r²SCAN gives the (110) surface of Nb8Rh (I4/mmm) (20.5 Å film) a mean distance to the nearest neighbour of 2.784 Å, a distance between the film's outermost nuclei of 18.24 Å and a shortest distance between two atoms of 2.724 Å.